DFT results

Formula, Symmetry, System, Theory, Remark, Workfunction [eV]
(001) Ti2Nb surface, "I4/mmm, No. 139", 8.7 Å thick, HSE06, -, 3.37
(101) TiMo2Ga2 surface, "P4/mbm, No. 127", 9.1 Å thick, r²SCAN-L, "doubtful: the cells may differ in a second way, such as a distortion that only some of them made, so their differences needn't come from the stated change", 3.90